Pt2GaGe (Pmmn) by DFT-r2SCAN -> ωp 7.17 eV, RMS Fermi velocity 10.0 ×10⁵ m/s, product of resistivity and mean free path 9.91 ×10⁻¹⁶ Ω m², smallest principal plasma frequency 5.76 eV, Drude plasma energy (maximum over directions) 7.95 eV, product of bulk resistivity and mean free path (ρ0λ) along the optimal axis 7.86 ×10⁻¹⁶ Ω m²